First-principles data

crystal	symmetry	method	electronic density of states near the Fermi level (within about 0.2 eV) [states/eV per atom]
NbBSe	R-3m	SCAN+rVV10	0.203